The reaction Ge-Se + NH3 → Ge-NH2 + H-Se of one molecule with one Ge-Se bond in GeSe (amorphous) (one bond selected for low E_product, r = 2.51 Å, θ(Ge–Se–Ge) = 101°, nearest neighbors of attacked Ge: 3 Se, of leaving Se: 2 Ge) was studied in rev-vdW-DF2 on r2SCAN+rVV10 geometries (remark: barely checked against measurements; a learned potential made the glass; probably about 0.2 eV too low, to judge by coupled cluster on molecules; the attacked bond doesn't fully break), where its energy of the activated complex relative to the free gas and the bare glass equals 1.58 eV and its E_TS − E(lowest state of the molecule beside the bond) equals 1.21 eV.
Within HSE06//r2SCAN+rVV10, a single Zr adatom on bare AlN(10-10) (remark: the same calculation in r2SCAN+rVV10 missed its lab check on barriers; assumes that the spin changes freely along the path) is found to have a surface migration energy by the hopping mechanism, easiest direction of 0.891 eV and an activation energy for adatom hopping in the second easiest direction of 2.819 eV.
The band of the O-H stretch of weakly hydrogen-bonded OH bonded to Si (the higher in wavenumber of 2 such; one mode per cell) at the reacting site before the step Hf-O-H* + AlMe3 → Hf-O-AlMe2* + CH4 (earlier: HfCl4 binds at O-H and loses Cl as HCl, then H2O replaces the grafted group's Cl with OH, releasing HCl (three times)) on α-cristobalite SiO2(101) with 4.9 single silanols per nm² (1.6 nm² cell) was studied in rev-vdW-DF2, where its average bond length for the stretching mode equals 0.975 angstrom.
The reaction 1/2 Br2(g) → Br(surface) on initially bare Nb(110), after adsorbing 1.1 Br per nm² (0.92 nm² cell) was studied in RPBE//r2SCAN+rVV10 (remark: r2SCAN+rVV10 missed its lab check), where its ΔE_r averaged over coverage from 0 to this value equals -2.73 eV.
Within r2SCAN, a Ga atom (with a share of the trapped electrons; neighbours O at 1.92, 1.92 and 2.07 Å; nearest metal Zn at 2.36 Å; 3.43 Å from the defect) at interstitial H (charge -1; as a hydroxyl; nearest metals Ga at 2.4 Å, Zn at 2.5 Å, Zn at 2.5 Å, Ga at 2.8 Å and Ga at 3.0 Å) in Ga-Zn-O in the amorphous phase (Ga:Zn at. ratio 1:1) (remark: a learned potential made the glass; metals trap two of the electrons) is found to have an increase in s-electron count within the atomic sphere relative to the same atom without the defect of 0.19.
aqueous-phase HF attack cleaving the B–O linkage of a B(OH)2-OSi(OH)3 cluster representing borosilicate glass (1 further explicit water, etchant at 1 M, a competing associative pathway, the lowest found being a different one) was studied in DLPNO-CCSD(T)/CBS//B3LYP-D4 plus ωB97M-V/SMD solvation (remark: this method missed its lab check), where its activation free energy at 25 °C (largest rise from the reactants or any earlier minimum) equals 80.0 kJ mol⁻¹.
Within rev-vdW-DF2 on r2SCAN+rVV10 geometries, the reaction In-O + CH3OH → In-OCH3 + H-O of one molecule with one In-O bond in In2O3 (amorphous) (bond selected as typical, In–O distance 2.05 Å, first shell of 6 O for the attacked In and 3 In for the leaving O, In–O–In angles involving the bond 102°, 130°) (remark: the same calculation in r2SCAN+rVV10 missed its lab check on reaction energies; a learned potential made the glass; other bonds change too; the search is unsure in glasses with a metal; the molecule falls apart with no barrier; the attacked bond doesn't fully break; includes a lasting rearrangement of the glass) is found to have a product-state energy with the free molecule plus empty glass as the zero of energy (negative = more stable) of 3.53 eV.
Within r2SCAN+rVV10//rev-vdW-DF2, bond scission in SiH3CH3* giving CH3* and SiH3* on the Si-terminated (110) facet of Mo3Si bearing 8.9 Si adatoms per nm² (supercell area of 1.35 nm²) (remark: the same calculation in rev-vdW-DF2 missed its lab check on clean surfaces' barriers; the surface itself rearranges) is found to have an E_a from the adsorbed reactant of 1.28 eV, a reverse reaction barrier with respect to separately adsorbed products of 2.51 eV and a saddle-point energy with respect to the gaseous reactant of 0.92 eV.